Calculated properties

compound, symmetry, case, theory, remark, result
the reaction CH3CH2CH3* → CH3CH2CH2* + H* on Hf/N-terminated HfN(100), -, -, harmonic transition-state theory on rev-vdW-DF2, this method missed its lab check on barriers; the program warned about an electronic state, "decadic logarithm of the forward rate coefficient in s⁻¹ at 200 °C 0.1; decadic logarithm of the forward rate coefficient in s⁻¹ at 300 °C 2.1; decadic logarithm of the forward rate coefficient in s⁻¹ at 400 °C 3.6; log10 kb (s⁻¹ per site, unit coverages) at 300 °C 0.5; log10 of the reaction probability per incident gas molecule at 300 °C -10.2"
180° domain wall on the (010) plane of Pca2_1 Zr₀.₈₇₅Ti₀.₁₂₅O₂, -, "tetragonal pattern carried through the wall, polar layers unshifted, one random solid-solution snapshot, N = 216 sites", r2SCAN+rVV10, -, ⟨d(Zr)⟩ in the domain interior 2.158 Å; ⟨d(Ti)⟩ in the domain interior 2.075 Å; mean Zr bond length at the domain wall 2.188 Å; mean Ti bond length at the domain wall 2.018 Å
elementary step Si₂H₆_ad → 2 SiH₃_ad on Mo(110) with a F precoverage of 7.1 × 10¹⁴ atoms/cm², -, lateral cell area: 1.12 nm², optB88-vdW//rev-vdW-DF2, "the same calculation in rev-vdW-DF2 missed its lab check on clean surfaces' barriers; the layer rearranges into a higher form than its reference, and a lower one may exist; an adsorbate has partly split; an adsorbed state may be short-lived; it may split as it lands; further bonds break past the saddle", "intrinsic activation energy of the surface step, from the adsorbed reactant 0.22 eV"
monoclinic HfO2, P21/c, "vacancy of Hf next to a vacancy of O, charge -1, spin 1/2, on the O site with 3 Hf at a mean 2.08 Å, about C1 symmetry, nucleus: Hf with 7 O at 2.04 to 2.26 Å, 4.6 Å from the atom with the most spin", DD-PBE0 on HSE06 geometries, this charge is never the stable one, Voronoi spin population of the atom 0.002 electrons
amorphous InGaZnO4 of low density (4.75 g/cm³), -, "O atom (bonded to 1 In, 1 Ga and 1 Zn; 2.76 Å from the defect) at an O vacancy holding two H (charge 0; as two H on metals; the missing O was bonded to 1 In and 3 Zn; nearest metals Zn at 1.9 Å, In at 2.0 Å, Zn at 2.1 Å, Zn at 2.9 Å and Zn at 3.1 Å)", LAK on r2SCAN geometries, such values missed their lab check; a learned potential made the glass, ¹⁷O quadrupole coupling C_Q (eQV_zz/h) 4.41 MHz
CuAu-ordered Ga₀.₅Al₀.₅As, -, "Cr_Al, alloy with ordered site occupancies", DFT-HSE06, less sure for a partly filled d or f shell; this method missed its lab check, (+/0) level relative to the valence band maximum 0.23 eV; (+/0) level's depth below the conduction band minimum 1.61 eV; (0/-) level relative to the valence band maximum 0.83 eV; (0/-) level's depth below the conduction band minimum 1.02 eV
gaseous Al(OH2), -, name: aquaaluminium, binary-encounter-Bethe (BEB) theory on Hartree-Fock orbitals with an ωB97M-V threshold, not checked against measurements; a structure keeps a stray imaginary mode, maximum of the total ionization cross section σ_ion(E) for electron collisions 8.56 Å²; electron energy at the ionization cross section maximum 38 eV
the reaction SiH2Cl* → SiHCl* + H* on Si-terminated NbSi2(10-12), -, -, harmonic transition-state theory on rev-vdW-DF2, this method missed its lab check on barriers, "decadic logarithm of the forward rate coefficient in s⁻¹ at 200 °C 12.3; decadic logarithm of the forward rate coefficient in s⁻¹ at 300 °C 12.5; decadic logarithm of the forward rate coefficient in s⁻¹ at 400 °C 12.7; log10 kb (s⁻¹ per site, unit coverages) at 300 °C 8.7"
substrate-free alpha-Al₂O₃ film (R3̄c corundum) with (011̄2) orientation and 8 layers of cations, -, "hkl in the 4.8 × 4.8 × 13.0 Å cell setting, NH-for-O substitution at 1 per 24 Å² on each face", PBEsol on r2SCAN+rVV10 geometries, not checked against measurements, "surface energy per unit area (mean of both faces, relative to the crystal and free NH3 and H2O at 0 K) 2.55 J m⁻²; energy relative to the bulk α (corundum, R-3c) phase and free NH3 and H2O at 0 K 483.3 meV per cation; formation energy per NH replacing one O of the pristine slab, using NH₃ and producing H₂O (negative if favorable) 1.084 eV"
hcp elemental ruthenium, -, Sb_Ru, RPBE, the same calculation in PBEsol missed its lab check, "minimum principal component of the elastic dipole tensor (positive = expansive) 10.1 eV; P2, elastic dipole tensor eigenvalue with P1 ≤ P2 ≤ P3 (positive for expansion) 10.1 eV; elastic dipole tensor, max. principal value (> 0 for expansion) 14.7 eV"
substitutional Zr on one Si site 2.5 Å below the Si-terminated (112) surface of tetragonal MoSi₂, -, -, rev-vdW-DF2, this method missed its lab check on pure metals, energy to replace one silicon atom with zirconium using the elemental solids as reservoirs 1.00 eV; E_segr from a like site at 4.4 Å depth to this site (negative if exothermic) -0.22 eV
gaseous Lu(OH)2⁻, -, "singlet, anion of: dihydroxolutetium", ωB97X-D3(BJ), -, Hirshfeld charge of the lutetium atom -0.24 e; Hirshfeld q(OH) per ligand -0.38 e
the reaction 3/2 NiAl(s) + Ni(EtCp)2(g) → 1/2 Ni5Al3(s) + 19/2 C(s) + 9/2 CH4(g), -, -, r2SCAN+rVV10//rev-vdW-DF2, "this method missed its lab check, putting depositions too far uphill", reaction energy without zero-point or thermal corrections -5.80 eV; Gibbs free energy change at 200 °C for gaseous reactants and products each at 1 bar -7.83 eV; Gibbs free energy change at 300 °C for gaseous reactants and products each at 1 bar -8.20 eV; Gibbs free energy change at 400 °C for gaseous reactants and products each at 1 bar -8.55 eV
W, Im-3m, Bi on W's site at the top of the slip by 1/2[11-1] on (112), DFT-r2SCAN, -, "Bader charge on Bi at the site closest to the fault plane -0.25 e; nearest-neighbour distance of Bi at the site closest to the fault plane 2.78 Å; Q_Bader(Bi), far from the fault -0.25 e; shortest interatomic distance to Bi at a site far from the fault 2.827 Å; relaxation volume far from the fault 6.3 Å^3"
TiSi2, Fddd, "free-standing 0.58 nm diameter [100] nanowire, with a the shortest axis and c the longest, 9 atoms per repeat, as Ti3Si6", DFT-r2SCAN, "partly reconstructed from the ideal cut; magnetic here, unlike the bulk, perhaps spuriously; a lower magnetic state may have been missed", broadened density of states at the Fermi level (EF in the band gap) 0.0043 states/(eV atom)
"Si(100)-(2×1) with one OH and one H per dimer, all OH on the same side of the dimer row", -, "reaction O-H* + O-Hf(NEtMe)3* → (O)2Hf(NEtMe)2* + HNEtMe (later ligand exchange; following O-H* + Hf(NEtMe)4 → O-Hf(NEtMe)3* + HNEtMe; the grafted Hf is bonded to one O of the surface), lateral cell area of 1.18 nm²", r2SCAN+rVV10, -, ΔE_ZPE of activation -0.03 eV
oxidative addition reaction IrCl₃ + H₂ → IrH₂Cl₃ in the gas phase, -, -, r2SCAN-D4//ωB97X-D3(BJ), the same calculation in ωB97M-V missed its lab check on activation energies; a lower saddle may exist; strong spin-orbit coupling is left out, "ΔHTS (T = 298 K, triplet, step 2/2, rel. to separated reactants) -43.4 kJ/mol"
m-zirconium(IV) oxide, -, "Na_Zr, μi = μi(pure element) for every species", r2SCAN with HSE06 band edges, an unsure finite-size correction; not checked against measurements, energy of defect formation with the Fermi level at the gap centre 7.89 eV; ground-state defect charge for EF − EV = Eg/2 -3 e
rutile TiO₂/SnO₂ (100) superlattice, -, "3/3 cation-plane sequence, zero-stress P2 structure, undistorted rutile reference frame", DFT (LDA), "not checked against measurements; the cell is polar, so this may be a frozen ferroelectric's response; undoped rutile TiO2 comes out much too soft", ionic polarization calculated from formal charges 14.2 μC cm⁻²
Y5Ru2, C2/c, "r2SCAN structure, axes b < c < a", HSE06 + Boltzmann transport with a constant mean free path, not checked against measurements, transverse orbital magnetoresistance ratio averaged over three axes for field times mean free path of 100 T nm 5.2 %; transverse orbital magnetoresistance ratio averaged over three axes for field times mean free path of 1000 T nm 110 %; orbital Δρ∥/ρ0 averaged over three axes at Bℓ = 100 T·nm 2.7 %; orbital Δρ∥/ρ0 averaged over three axes at Bℓ = 1000 T·nm 45 %
the gas-phase dissociative electron attachment e⁻ + SO2F → SOF⁻ + O, -, -, B2GP-PLYP-D3(BJ)//ωB97X-D3(BJ), not checked against measurements, thermodynamic threshold energy at 0 K 2.27 eV
gaseous Si(allyl)H3, -, -, PBE0-D3(BJ), -, μ 0.57 D; ε_HOMO -7.21 eV; theoretical HOMO–LUMO gap 7.03 eV; ZPVE 249.1 kJ/mol; standard molar entropy S°_m(298 K) 323 J/(mol K); harmonic vibrational frequency of the most intense IR band 2211 cm⁻¹
gaseous Ir(C2H4)2⁺, -, "singlet, cation of: bis(ethylene)iridium", ωB97X-D3(BJ), a ground state's spin is unsure; the ion may have a lower form, Hirshfeld charge of the iridium atom 0.50 e; Hirshfeld charge on each ethylene ligand 0.25 e
(101)-oriented α-cristobalite SiO₂ with a single-silanol surface concentration of 4.9 × 10¹⁴ cm⁻², -, "C atom (in C5H15N2Si; bonded to 3 H and Si) of the adsorbed product of the step O-H* + SiMe2(NMe2)2 → O-SiMe(NMe2)2* + CH4, at a coverage of 0.61/nm²", r2SCAN ΔSCF on r2SCAN+rVV10 geometries, not checked against measurements; the product may have lower forms, "C 1s XPS chemical shift vs. C bonded to 3 H and one Si in gas-phase BDMADMS 0.23 eV; initial-state contribution to ΔEB(C 1s), referenced to the C site with one Si and 3 H neighbors in Si(CH3)2[N(CH3)2]2(g) 0.79 eV; ΔE_final(C 1s) (screening part of the BE shift, vs C bonded to 3 H and Si in gas-phase SiMe2(NMe2)2) -0.56 eV"